| Formula | Symmetry | Method | Remark | Mixing energy relative to Ir and Ag in the Fm-3m structure [meV/atom] |
|---|---|---|---|---|
| AgIr | P4/mmm, No. 123 | DFT (PBEsol) | doubtful: the cell and its end members may not have kept one structure | 575.0 |
| AgIr3 | Pm-3m, No. 221 | vdW-DF-cx | doubtful: it includes the strain energy of another functional's geometry | 495.4 |